First-principles data

Formula; Symmetry; Theory; Result
Gd2Ni2In; Cmmm; r2SCAN; computed bandgap energy 0.00 eV
Y3Ag2Ga; P4/mmm; r2SCAN; "mean Bader atomic volume of yttrium 17.2 Å3; mean Bader atomic volume of silver 30.0 Å3; mean Bader atomic volume of gallium 29.2 Å3"
Sc5Al; Cmmm; r2SCAN; product of resistivity and electron mean free path along the least favourable axis 56.7 ×10⁻¹⁶ Ω m²
TaCo2Rh; P4/mmm; r2SCAN; "product of resistivity and electron mean free path along the least favourable axis 14.5 ×10⁻¹⁶ Ω m²; transport spin polarization -44 %"